With PET-OMat-S (machine-learned potential), we obtain for V2NbHfC4 (space group P2/m, no. 10) a volume of 10 Å³/atom.
With r2SCAN meta-GGA, we obtain for AgIr2In3 (space group P4/mmm, no. 123) a volume of 18 Å³/atom.
Calculations on In3SeS (space group P2/m, no. 10) with DFT-LDA yield a volume of 24 Å³/atom.
With SevenNet-l3i5 (machine-learned potential), we obtain for Bi4Sc6SeS (space group C2/m, no. 12) a volume of 24 Å³/atom.
With DFT-LDA, we obtain for PdNiIn2 (space group Fm-3m) a volume of 16 Å³/atom.
Calculations on SiGeO4 (space group Cm) with HISS yield a volume of 17 Å³/atom.
Calculations on As4Se3 (space group R-3m, no. 166) (at 1.5 GPa) with sX-LDA yield a volume of 21 Å³/atom.
With HISS, we obtain for CdZn2Ir3Sr6 (space group Cm, no. 8) a volume of 34 Å³/atom.
Calculations on Mg2ZnSn3O6 (space group Fmm2) with r2SCAN meta-GGA yield a volume of 17 Å³/atom.
Calculations on ZnBeTe2 (space group P-4m2, no. 115) (+1.6% uniaxial strain along [110]) with r2SCAN meta-GGA yield a volume of 26 Å³/atom.
Calculations on Sc6As2PSe3 (space group C2/m) (-1.2% uniaxial strain along [100]) with DFT (PBEsol) yield a volume of 19 Å³/atom.
Calculations on FePtPdNi5 (space group P4/mmm) with EAM (force field) yield a volume of 12 Å³/atom.